Simulation summary

With HSE06, we obtain for Ca4Cs4SbPAs2 [I4mm] a calculated E_g of 2.2 eV.
With TASK, we obtain for HgPdTl2Cl6 [C2/m] a directionally averaged hole effective mass (harmonic mean) of 2.563 m_e.
Calculations on LaInTe2 [R3m] with vdW-DF2 (remark: without LO-TO splitting) yield a top zone-centre optical mode of 127 cm⁻¹.
With MACE-MPA-0 (machine-learned potential), we obtain for Ag2TlGaO4 [P-3m1] a minimum optical phonon frequency ω_min at the Γ point (imaginary modes negative) of 28.23 cm⁻¹.
Calculations on ScSeF [P4/nmm] with PBEsol (remark: without LO-TO splitting) yield a top zone-centre optical mode of 347 cm⁻¹.
Calculations on ZnCdSi2Sb4 [I-4] with r2SCAN (remark: doubtful) yield an electron band mass of 0.05 m_e.
With WC, we obtain for Ag2SrTe2 [P-3m1] a V/N of 28 Å³ per atom.
Calculations on Sr2AuSb [Fm-3m] with HSE06 yield a calculated E_g of 0.9 eV.
Calculations on Co3RuZr2 [R-3m] with HISS (remark: doubtful: the cells may be in different spin or electronic states, so their differences needn't come from the stated change; without LO-TO splitting) yield a top zone-centre optical mode of 325 cm⁻¹.
Calculations on tau-MnAl [P4/mmm] (-1% uniaxial strain along [100]) with r2SCAN+SOC yield an electronic DOS in a window of about ±0.2 eV centered on the Fermi energy of 0.501 states/eV per atom, a highest spin magnetic moment among all atomic sites of 2.855 μ_B and a highest atom-resolved orbital moment m_L in absolute value of 0.012 μ_B. Experimentally, unstrained MnAl (τ, P4/mmm) has an ordered moment of 1.94 μB (for Mn).
Calculations on quaternary Heusler MnCoNiSn [F-43m] (+0.5% biaxial strain in the (001) plane) with AM05 yield a V/N of 13 Å³ per atom.
Calculations on Mn3CrHf2 [R-3m] (-1.5% [1-100] uniaxial strain) with r2SCAN (remark: doubtful) yield an a of 5.133 Å, a unit-cell edge length c of 12.01 Å, a D_calc of 10.35 g/cm³, a mean nearest-neighbour distance of 2.631 Å, a shortest Hf nearest-neighbour distance of 2.909 Å and a maximum distance from Hf to its first-shell neighbors of 3.154 Å.
With r2SCAN, we obtain for Al3AgMn2 [P4/mmm] (remark: doubtful) a V/N of 14 Å³ per atom.
With r2SCAN, we obtain for In3Au2Sb [R3m] a D_calc of 9.750 g/cm³, a mean nearest-neighbour distance of 2.847 Å, an a of 4.666 Å, a unit-cell edge length c of 23.31 Å and an avg. NN distance at the Sb site (4 neighbors) of 2.895 Å.
Calculations on Pd3Mg2Sb [P-3m1] ((0001) in-plane biaxial strain of -2.4%) with r2SCAN+SOC yield a calculated E_g of 0.0 eV.
Calculations on SnIn2CdO6 [R3] (+1.5% [1-100] uniaxial strain) with PBEsol (remark: doubtful) yield an average high-frequency dielectric constant of 5.183 and a n_∞ (orientational average) of 2.277.
Calculations on LiCsGeF6 [P312] with SevenNet-l3i5 (machine-learned potential) yield a formation energy per atom of -2.8 eV per atom.
With r2SCAN, we obtain for RuTa2 [I4/mmm] a resistivity–mean free path product in the basal plane of 7.707 10⁻¹⁶ Ω m² and a bulk resistivity × MFP, c direction of 11.45 10⁻¹⁶ Ω m².
Calculations on Fe5Ni [P2/m] with PBEsol (remark: doubtful) yield a total magnetic moment per atom of 0.5 μB/atom.
Calculations on ErNbAl4 [F-43m] with HSE06 yield a highest spin magnetic moment among all atomic sites of 3.060 μ_B.
With PBEsol, we obtain for Ga4CO4 [I-4] a minimum optical phonon frequency ω_min at the Γ point (imaginary modes negative) of 150.8 cm⁻¹, an average high-frequency dielectric constant of 4.470, a n_∞ (orientational average) of 2.114 and an optical birefringence (extraordinary minus ordinary) of 0.049.
Calculations on silver aluminum oxide (AgAlO2) [Pna2_1] (+1.5% [001] uniaxial strain) with vdW-DF-C09 yield a calculated smallest valence-to-conduction band gap at the same k-point of 1.004 eV.
With Stillinger-Weber (force field), we obtain for Hg8S3SeTe4 [P3m1] a second-order elastic constant C44 of 15.71 GPa, a ν_VRH of 0.353, a polycrystalline longitudinal sound velocity of 2.972 km/s, a transverse acoustic velocity v_T in polycrystalline form of 1.416 km/s and an elastic Debye temperature θ_D of 153.6 K.
Calculations on CdMg5S6 [C2/m] with PET-OMAD-S (machine-learned potential) yield a formation energy per atom of -1.3 eV per atom.
With PET-OMAD-S (machine-learned potential), we obtain for Cu2SrO4 [Pmna] a V/N of 14 Å³ per atom.
With HSE06, we obtain for Au3Ir [Pm-3m] a Fermi-surface average of v_F of 5.257 10⁵ m/s.
With MGGAC, we obtain for germanium(IV) sulfide (GeS2) [I-42d] a calculated E_g of 3.7 eV. As measured, GeS2 (phase not stated) has a band gap of 3.4 eV.
With r2SCAN, we obtain for RhNaS2 [P-3m1] an electron band mass of 0.40 m_e.
With vdW-DF-cx, we obtain for Zn3V [P6_3/mmc] an electronic DOS in a window of about ±0.2 eV centered on the Fermi energy of 0.557 states/eV per atom, a degree of spin polarisation around E_F of 22.46 % and a highest spin magnetic moment among all atomic sites of 0.794 μ_B.
With PBEsol, we obtain for LaZnAs [P3m1] (on the lattice of LaAuAs) a resistivity–mean free path product in the basal plane of 70.94 10⁻¹⁶ Ω m² and a bulk resistivity × MFP, c direction of 60.57 10⁻¹⁶ Ω m².
With HSE06, we obtain for In2AlN3 [P3m1] (at 5 GPa) a V/N of 13 Å³ per atom.
Calculations on Mo5Ta3 [C2] with r2SCAN yield a V/N of 16 Å³ per atom.